reaction InCl₃(PH₃)(g) + e⁻ → InCl₃⁺(g) + PH₃(g) + 2e⁻ | ωB97M-V//ωB97X-D3(BJ) (remark: not checked against measurements) | thermochemical threshold energy at 0 K: 11.68 eV
gas-phase dissociative ionization e⁻ + SiMe3(acac) → SiMe2(acac)⁺ + CH3 + 2 e⁻, acac: acetylacetonato | B2GP-PLYP-D3(BJ)//ωB97X-D3(BJ) (remark: not checked against measurements) | thermochemical threshold energy at 0 K: 7.19 eV
gas-phase dissociative ionization e⁻ + SnCl4(NCMe) → SnCl3(NCMe)⁺ + Cl + 2 e⁻, NCMe: acetonitrile | r²SCAN-D4//ωB97X-D3(BJ) (remark: not checked against measurements) | thermochemical threshold energy at 0 K: 10.15 eV
F⁺ fragment ion production via e⁻ + RhH₂F → RhH₂ + F⁺ + 2e⁻ in the gas phase | PBE0-D3(BJ)//ωB97X-D3(BJ) (remark: not checked against measurements; a species has a lower, rearranged form) | thermochemical threshold energy at 0 K: 20.95 eV
dissociative electron ionisation of isolated Se(OH)₂ (products: Se(OH), OH⁺, 2 e⁻) | PBE0-D3(BJ)//ωB97X-D3(BJ) (remark: not checked against measurements) | thermochemical threshold energy at 0 K: 15.76 eV
the gas-phase dissociative ionization e⁻ + ZnMe(nBu) → Zn(nBu) + CH3⁺ + 2 e⁻ | ωB97M-V//ωB97X-D3(BJ) (remark: not checked against measurements) | thermochemical threshold energy at 0 K: 12.88 eV
the gas-phase dissociative ionization e⁻ + CuCl(NCMe) → Cu(NCMe) + Cl⁺ + 2 e⁻, NCMe: acetonitrile | r²SCAN-D4//ωB97X-D3(BJ) (remark: not checked against measurements) | thermochemical threshold energy at 0 K: 18.21 eV
gas-phase DEA reaction MoF₂Cl + e⁻ → MoF₂ + Cl⁻ | PBE0-D3(BJ)//ωB97X-D3(BJ) (remark: not checked against measurements) | thermochemical threshold energy at 0 K: 0.63 eV
F⁺ fragment ion production via e⁻ + MoFCl₃ → MoCl₃ + F⁺ + 2e⁻ in the gas phase | B2GP-PLYP-D3(BJ)//ωB97X-D3(BJ) (remark: not checked against measurements) | thermochemical threshold energy at 0 K: 22.02 eV
HfH₂F⁻ formation by electron attachment to gas-phase HfH₂F₂ with loss of a neutral fluorine atom | ωB97M-V//ωB97X-D3(BJ) (remark: not checked against measurements) | thermochemical threshold energy at 0 K: 6.64 eV
gas-phase dissociative ionization e⁻ + SnMe(SiH3) → Sn(SiH3)⁺ + CH3 + 2 e⁻ | CCSD(T)//ωB97X-D3(BJ) (remark: not checked against measurements) | thermochemical threshold energy at 0 K: 9.42 eV
gas-phase ion-pair formation e⁻ + SnMe3(OPh) → SnMe2(OPh)⁺ (rearranged) + CH3⁻ + e⁻ | ωB97M-V//ωB97X-D3(BJ) (remark: not checked against measurements) | thermochemical threshold energy at 0 K: 9.42 eV